Simulation summary

## orthorhombic Cd₂O₄Sn, Pt substitutional on Cd, 1 out of 8
DD-r2SCANH results
calculated maximum gap around the Fermi energy: 2.295 eV
calculated E_LUMO − E_HOMO: 2.295 eV

## tetragonal Au₂RuZr in P4/mmm, no. 123, neutral Zr monovacancy, 32-atom supercell, referenced to the pure elements
rMS-RPBEl results
remark: doubtful: it includes the strain energy of another functional's geometry
formation enthalpy: 4.36 eV